Relaxed structures from a DFT study of N on P's site at the In core of the 30° Shockley partial in InP (F-43m)

They can include metastable forms and reference structures, such as a clean host or a free molecule. Learned potentials proposed many of the starting structures, and made any amorphous part.

The defect in the perfect supercell (In288NP287, charge -1, net moment 0.9 μB), relaxed in r2SCAN:
576
Lattice="21.7031 -20.4618 0 21.7031 20.4618 0 0 0 16.707" pbc="T T T"
P 21.696 -17.911 -0.002
In 24.108 -17.055 -0.002
P 16.88 -14.5 -0.002
P 24.113 -14.496 -0.001
In 19.29 -13.645 -0.001
In 26.525 -13.64 -0.002
P 12.058 -11.087 0
P 19.292 -11.086 -0.001
P 26.53 -11.083 -0.001
In 14.469 -10.233 0
In 21.703 -10.232 0
P 14.469 -7.674 0
P 21.705 -7.673 0
P 28.944 -7.671 -0.002
In 9.645 -6.822 0
In 16.881 -6.82 0
In 24.118 -6.82 0
P 9.644 -4.263 0
P 16.882 -4.261 0
P 24.123 -4.262 0
In 4.813 -3.412 -0.001
In 12.056 -3.409 0
In 19.295 -3.408 0
In 26.538 -3.413 0.002
P 4.818 -0.853 -0.001
P 12.056 -0.85 0
P 26.531 -0.854 0
P 19.293 -0.849 0.001
In 7.23 0.002 -0.001
In 14.468 0.005 0
In 21.706 0 0.001
P 7.233 2.56 -0.001
P 14.468 2.563 0
P 21.704 2.559 0
P 28.941 2.552 -0.001
In 9.644 3.418 -0.001
In 16.878 3.42 0
In 24.117 3.409 0
In 31.356 3.398 0.001
P 9.647 5.977 -0.001
P 24.115 5.967 0
P 31.351 5.959 0
In 19.29 6.826 -0.001
In 26.528 6.817 0.001
In 33.761 6.816 0
P 19.289 9.383 -0.001
P 26.527 9.376 0
In 21.701 10.232 0
In 28.939 10.227 0
P 21.698 12.789 -0.001
P 28.937 12.786 0
In 24.109 13.64 -0.001
In 16.864 13.652 0.005
P 34.958 -4.259 2.007
In 20.494 -17.055 2.087
P 20.497 -14.496 2.088
P 27.731 -14.494 2.088
In 15.674 -13.646 2.087
In 22.908 -13.642 2.087
P 15.675 -11.086 2.088
P 22.911 -11.083 2.088
P 30.144 -11.081 2.088
In 10.852 -10.234 2.089
In 18.086 -10.232 2.088
In 25.324 -10.229 2.087
In 32.554 -10.22 2.088
P 10.852 -7.675 2.089
P 18.087 -7.673 2.088
P 25.326 -7.671 2.088
P 32.56 -7.666 2.082
In 13.263 -6.821 2.088
In 20.5 -6.819 2.089
In 27.74 -6.817 2.086
In 34.976 -6.809 2.082
P 6.023 -4.265 2.088
P 13.263 -4.262 2.089
P 20.502 -4.261 2.089
P 27.772 -4.261 2.075
In 8.435 -3.41 2.088
In 15.676 -3.408 2.089
In 22.917 -3.411 2.09
In 30.204 -3.419 2.053
In 37.368 -3.425 2.082
P 1.196 -0.856 2.085
P 8.437 -0.852 2.088
P 22.913 -0.852 2.089
P 30.157 -0.863 2.079
P 37.371 -0.861 2.081
P 15.675 -0.849 2.089
In 32.583 -0.055 2.052
In 3.608 -0.003 2.087
In 10.849 0.004 2.088
In 18.087 0.005 2.089
In 25.328 -0.002 2.089
In 39.777 -0.005 2.087
P 32.566 2.518 2.075
P 3.613 2.555 2.087
P 10.85 2.562 2.087
P 18.084 2.564 2.088
P 25.323 2.556 2.089
P 39.787 2.554 2.087
In 6.025 3.41 2.088
In 13.261 3.42 2.087
In 20.498 3.413 2.089
In 27.737 3.404 2.088
In 34.965 3.4 2.086
P 13.261 5.978 2.085
P 20.496 5.971 2.088
P 27.734 5.963 2.089
P 34.967 5.961 2.087
In 8.44 6.824 2.088
In 15.667 6.848 2.079
In 22.909 6.82 2.089
In 30.147 6.813 2.089
P 15.659 9.41 2.067
P 22.908 9.378 2.088
P 30.145 9.372 2.089
In 18.078 10.237 2.085
In 25.32 10.229 2.089
P 18.079 12.793 2.086
P 25.317 12.788 2.088
In 20.489 13.645 2.085
In 27.73 13.638 2.088
P 20.462 16.202 2.067
In 22.881 17.048 2.08
In 33.775 -3.421 4.135
P 21.701 -17.905 4.176
In 24.112 -17.053 4.176
P 16.881 -14.495 4.176
P 24.114 -14.494 4.176
In 19.292 -13.642 4.176
In 26.525 -13.641 4.176
P 12.058 -11.088 4.176
P 19.293 -11.083 4.176
P 26.526 -11.083 4.177
In 14.47 -10.233 4.176
In 21.705 -10.229 4.176
In 28.939 -10.23 4.176
P 14.47 -7.674 4.177
P 21.707 -7.671 4.177
P 28.941 -7.673 4.176
In 9.644 -6.822 4.177
In 16.882 -6.819 4.177
In 24.121 -6.819 4.176
In 31.355 -6.824 4.171
P 9.642 -4.263 4.177
P 16.884 -4.26 4.178
P 24.134 -4.261 4.173
P 31.362 -4.267 4.17
P 38.575 -4.262 4.176
In 4.811 -3.413 4.174
In 12.054 -3.409 4.177
In 19.297 -3.407 4.179
In 26.555 -3.415 4.166
P 4.817 -0.854 4.175
P 12.055 -0.851 4.176
P 26.538 -0.857 4.174
P 33.768 -0.864 4.17
P 40.99 -0.854 4.175
P 19.293 -0.848 4.178
In 7.229 -0.001 4.176
In 14.467 0.005 4.177
In 21.708 0.001 4.178
In 28.954 -0.011 4.171
In 36.176 -0.006 4.171
P 28.946 2.548 4.174
P 7.232 2.557 4.176
P 14.466 2.564 4.176
P 21.704 2.559 4.178
P 36.174 2.553 4.175
In 9.643 3.412 4.176
In 16.877 3.423 4.174
In 24.118 3.408 4.178
In 31.364 3.384 4.165
In 38.583 3.408 4.176
P 31.355 5.948 4.173
P 9.644 5.969 4.177
P 16.873 5.983 4.17
P 24.115 5.967 4.178
In 12.055 6.826 4.176
In 19.288 6.826 4.176
In 26.529 6.816 4.178
In 33.762 6.814 4.176
P 12.055 9.382 4.175
P 19.286 9.383 4.174
P 26.526 9.375 4.178
In 14.466 10.239 4.173
In 21.699 10.233 4.175
In 28.939 10.225 4.178
P 14.465 12.795 4.176
P 21.697 12.791 4.174
P 28.936 12.785 4.177
In 16.876 13.643 4.177
In 24.109 13.642 4.175
P 24.099 16.2 4.17
In 19.282 17.05 4.173
In 21.697 20.46 4.176
In 20.496 -17.052 6.265
P 20.498 -14.494 6.265
P 27.731 -14.494 6.265
In 15.675 -13.643 6.265
In 22.909 -13.641 6.265
P 15.676 -11.084 6.265
P 22.91 -11.083 6.265
P 30.143 -11.083 6.265
In 10.852 -10.235 6.265
In 18.088 -10.23 6.265
In 25.322 -10.23 6.265
P 10.851 -7.676 6.265
P 18.089 -7.671 6.265
P 25.325 -7.672 6.265
P 32.555 -7.672 6.265
In 13.263 -6.821 6.265
In 20.502 -6.818 6.265
In 27.739 -6.821 6.265
In 34.964 -6.812 6.266
P 6.018 -4.264 6.265
P 13.263 -4.262 6.265
P 20.51 -4.259 6.265
P 27.747 -4.264 6.265
P 34.957 -4.257 6.266
In 8.431 -3.412 6.265
In 15.675 -3.407 6.265
In 22.928 -3.411 6.265
In 30.163 -3.417 6.266
In 37.369 -3.413 6.265
P 1.201 -0.854 6.265
P 8.435 -0.853 6.265
P 22.917 -0.852 6.265
P 30.153 -0.86 6.266
P 37.377 -0.854 6.265
P 15.674 -0.848 6.265
In 3.612 -0.002 6.265
In 10.848 0.001 6.265
In 18.085 0.009 6.265
In 25.333 -0.006 6.265
In 32.567 -0.017 6.265
In 39.786 -0.002 6.265
P 32.562 2.543 6.265
P 3.615 2.557 6.265
P 10.849 2.559 6.265
P 18.081 2.569 6.265
P 25.327 2.553 6.265
P 39.789 2.557 6.265
In 6.026 3.41 6.265
In 13.26 3.415 6.265
In 20.496 3.414 6.265
In 27.742 3.4 6.265
In 34.97 3.403 6.264
P 13.26 5.972 6.265
P 20.494 5.972 6.265
P 27.736 5.96 6.265
P 34.968 5.963 6.265
In 8.439 6.822 6.265
In 15.672 6.829 6.265
In 22.907 6.822 6.265
In 30.152 6.803 6.265
P 15.669 9.385 6.265
P 22.905 9.38 6.265
P 30.146 9.365 6.265
In 10.852 10.234 6.265
In 18.082 10.234 6.265
In 25.318 10.23 6.265
P 18.082 12.791 6.266
P 25.316 12.789 6.265
In 20.493 13.643 6.265
In 27.728 13.639 6.265
P 20.489 16.2 6.265
In 22.9 17.05 6.265
P 21.701 -17.905 8.354
In 24.112 -17.052 8.354
P 16.881 -14.495 8.353
P 24.114 -14.494 8.354
In 19.292 -13.641 8.354
In 26.526 -13.641 8.354
P 12.058 -11.088 8.353
P 19.293 -11.083 8.354
P 26.527 -11.083 8.354
In 14.47 -10.233 8.354
In 21.705 -10.229 8.354
In 28.939 -10.23 8.354
P 14.47 -7.674 8.353
P 21.707 -7.671 8.354
P 28.942 -7.673 8.355
In 9.644 -6.822 8.353
In 16.882 -6.819 8.354
In 24.121 -6.819 8.355
In 31.356 -6.823 8.359
P 9.642 -4.263 8.353
P 16.884 -4.26 8.353
P 24.134 -4.261 8.357
P 31.361 -4.267 8.362
P 38.575 -4.262 8.356
In 4.81 -3.413 8.356
In 12.054 -3.409 8.353
In 19.297 -3.407 8.352
In 26.554 -3.415 8.364
In 33.775 -3.421 8.397
P 4.817 -0.854 8.355
P 12.055 -0.851 8.354
P 26.538 -0.856 8.357
P 33.769 -0.864 8.361
P 40.99 -0.854 8.354
P 19.294 -0.848 8.352
In 7.229 -0.001 8.354
In 14.467 0.005 8.354
In 21.708 0.001 8.352
In 28.954 -0.011 8.36
In 36.177 -0.006 8.358
P 28.945 2.548 8.356
P 7.231 2.557 8.354
P 14.466 2.563 8.355
P 21.704 2.559 8.352
P 36.174 2.554 8.354
In 9.643 3.412 8.354
In 16.876 3.423 8.356
In 24.118 3.408 8.352
In 31.363 3.384 8.364
In 38.583 3.408 8.354
P 31.355 5.948 8.357
P 9.644 5.969 8.354
P 16.872 5.983 8.361
P 24.115 5.967 8.352
In 12.055 6.826 8.355
In 19.288 6.826 8.354
In 26.529 6.816 8.352
In 33.762 6.814 8.354
P 12.056 9.383 8.355
P 19.286 9.383 8.356
P 26.526 9.375 8.352
In 14.466 10.24 8.357
In 21.698 10.234 8.355
In 28.939 10.225 8.351
P 14.464 12.796 8.355
P 21.697 12.792 8.356
P 28.936 12.785 8.352
In 16.876 13.644 8.354
In 24.109 13.642 8.354
P 24.098 16.2 8.361
In 19.282 17.05 8.357
In 21.697 20.46 8.354
In 20.494 -17.055 10.442
P 20.497 -14.496 10.442
P 27.731 -14.493 10.443
In 15.674 -13.646 10.443
In 22.908 -13.641 10.443
P 15.675 -11.087 10.442
P 22.911 -11.083 10.442
P 30.144 -11.081 10.443
In 10.852 -10.234 10.441
In 18.086 -10.232 10.442
In 25.324 -10.229 10.443
In 32.554 -10.22 10.442
P 10.851 -7.675 10.441
P 18.088 -7.673 10.442
P 25.327 -7.671 10.443
P 32.559 -7.666 10.45
In 13.263 -6.82 10.441
In 20.5 -6.819 10.442
In 27.74 -6.817 10.445
In 34.975 -6.81 10.45
P 6.023 -4.265 10.442
P 13.263 -4.262 10.441
P 20.502 -4.26 10.441
In 8.435 -3.41 10.442
In 15.675 -3.408 10.441
In 22.917 -3.41 10.441
In 37.368 -3.424 10.45
P 1.195 -0.856 10.445
P 8.437 -0.852 10.442
P 22.913 -0.852 10.441
P 37.371 -0.86 10.449
P 15.674 -0.849 10.442
In 3.608 -0.003 10.444
In 10.849 0.004 10.442
In 18.086 0.005 10.441
In 25.328 -0.002 10.442
In 39.778 -0.005 10.442
P 3.613 2.556 10.443
P 10.85 2.562 10.443
P 18.084 2.564 10.442
P 25.323 2.556 10.441
P 39.787 2.554 10.442
In 6.025 3.411 10.443
In 13.261 3.42 10.444
In 20.498 3.413 10.441
In 27.737 3.404 10.442
In 34.965 3.4 10.444
P 13.261 5.978 10.445
P 20.496 5.971 10.442
P 27.734 5.963 10.441
P 34.967 5.96 10.443
In 8.44 6.824 10.443
In 22.909 6.82 10.441
In 30.147 6.812 10.44
P 22.908 9.378 10.441
P 30.145 9.372 10.441
In 18.078 10.238 10.445
In 25.32 10.229 10.441
P 18.079 12.793 10.445
P 25.318 12.788 10.442
In 20.488 13.645 10.445
In 27.73 13.638 10.441
P 27.771 -4.261 10.455
P 34.958 -4.259 10.524
In 30.203 -3.42 10.479
P 30.157 -0.863 10.453
In 32.583 -0.055 10.478
P 32.566 2.517 10.455
In 15.667 6.849 10.45
P 15.659 9.411 10.463
P 20.461 16.202 10.463
In 22.88 17.048 10.45
P 21.696 -17.911 12.531
In 24.107 -17.055 12.532
P 16.88 -14.501 12.531
P 24.113 -14.496 12.531
In 19.29 -13.645 12.531
In 26.525 -13.64 12.532
P 12.058 -11.087 12.53
P 19.292 -11.086 12.531
P 26.529 -11.082 12.532
In 14.469 -10.233 12.53
In 21.704 -10.232 12.531
In 28.943 -10.227 12.533
P 14.469 -7.674 12.53
P 21.705 -7.673 12.53
P 28.943 -7.671 12.532
In 9.645 -6.822 12.53
In 16.881 -6.82 12.53
In 24.118 -6.82 12.53
In 31.353 -6.812 12.543
P 9.644 -4.263 12.53
P 16.882 -4.261 12.53
P 24.123 -4.262 12.53
In 4.813 -3.412 12.53
In 12.056 -3.409 12.53
In 19.295 -3.408 12.53
In 26.539 -3.413 12.529
P 4.818 -0.854 12.531
P 12.056 -0.85 12.53
P 26.532 -0.854 12.531
P 40.976 -0.861 12.533
P 19.292 -0.849 12.53
In 7.23 0.002 12.531
In 14.468 0.005 12.53
In 21.706 0.001 12.53
In 28.947 -0.007 12.537
In 36.164 -0.01 12.543
In 43.389 -0.008 12.533
P 36.171 2.549 12.531
P 7.234 2.56 12.531
P 14.468 2.563 12.531
P 21.704 2.559 12.53
P 28.941 2.552 12.531
In 9.645 3.418 12.531
In 16.878 3.42 12.53
In 24.117 3.409 12.53
In 31.355 3.398 12.528
In 38.58 3.401 12.533
P 9.648 5.977 12.532
P 16.877 5.979 12.531
P 24.115 5.967 12.53
P 31.352 5.959 12.529
In 12.058 6.839 12.533
In 19.29 6.826 12.531
In 26.528 6.817 12.529
In 33.761 6.816 12.53
P 12.058 9.397 12.533
P 19.289 9.383 12.531
P 26.526 9.376 12.529
In 21.701 10.232 12.53
In 28.939 10.227 12.529
P 21.699 12.789 12.531
P 28.937 12.786 12.53
In 24.11 13.64 12.531
In 16.865 13.652 12.527
P 24.104 16.198 12.532
P 31.433 -4.261 12.573
P 38.501 -4.26 12.579
P 33.786 -0.935 12.572
In 14.452 10.295 12.556
P 14.438 12.864 12.58
In 19.225 17.045 12.556
In 33.913 -3.52 12.788
In 20.477 -17.072 14.618
P 20.49 -14.508 14.618
P 27.74 -14.484 14.619
In 15.674 -13.645 14.618
In 22.902 -13.649 14.619
P 15.675 -11.086 14.618
P 22.907 -11.089 14.619
P 30.169 -11.054 14.619
In 10.852 -10.234 14.618
In 18.086 -10.232 14.618
In 25.32 -10.233 14.619
In 32.584 -10.169 14.619
P 10.852 -7.675 14.618
P 18.087 -7.673 14.619
P 25.322 -7.675 14.619
P 32.612 -7.6 14.619
In 13.263 -6.821 14.618
In 20.499 -6.819 14.619
In 27.735 -6.821 14.619
In 34.965 -6.501 14.619
P 6.024 -4.264 14.618
P 13.263 -4.262 14.619
P 20.502 -4.261 14.618
P 27.74 -4.264 14.619
N 34.965 -4.264 14.62
In 37.074 -3.518 14.619
In 8.436 -3.41 14.619
In 15.675 -3.408 14.619
In 22.916 -3.41 14.618
In 30.157 -3.426 14.619
P 1.198 -0.855 14.618
P 8.438 -0.852 14.619
P 22.911 -0.852 14.619
P 30.154 -0.862 14.619
P 37.326 -0.933 14.619
P 15.675 -0.849 14.619
In 39.739 -0.05 14.618
In 3.61 0 14.618
In 10.849 0.003 14.619
In 18.087 0.005 14.619
In 25.325 -0.003 14.619
In 32.573 -0.012 14.62
P 32.558 2.547 14.618
P 39.77 2.521 14.618
P 3.617 2.559 14.618
P 10.851 2.562 14.619
P 18.084 2.564 14.619
P 25.322 2.556 14.619
In 6.029 3.418 14.618
In 13.262 3.419 14.619
In 20.498 3.412 14.619
In 27.736 3.406 14.619
In 34.967 3.404 14.618
P 13.262 5.977 14.619
P 20.497 5.97 14.618
P 27.733 5.965 14.618
P 34.966 5.964 14.618
In 8.449 6.846 14.619
In 15.67 6.84 14.618
In 22.909 6.821 14.619
In 30.147 6.813 14.618
P 15.669 9.399 14.619
P 22.908 9.378 14.618
P 30.144 9.373 14.618
In 18.083 10.243 14.618
In 25.32 10.229 14.618
P 18.074 12.797 14.619
P 25.319 12.787 14.618
In 20.485 13.639 14.618
In 27.73 13.639 14.618
P 20.477 16.196 14.618
In 22.89 17.049 14.618
In 33.913 -3.52 16.451
In 28.943 -10.227 16.704
In 31.354 -6.812 16.695
P 31.433 -4.261 16.666
P 38.502 -4.26 16.658
P 33.787 -0.935 16.666
P 40.977 -0.861 16.704
In 28.947 -0.007 16.701
In 36.164 -0.008 16.694
In 43.389 -0.008 16.704
P 36.171 2.55 16.705
In 38.581 3.401 16.704
P 16.877 5.979 16.705
In 12.057 6.839 16.704
P 12.058 9.397 16.704
In 14.453 10.295 16.683
P 14.437 12.864 16.659
P 24.103 16.198 16.705
In 19.226 17.044 16.682
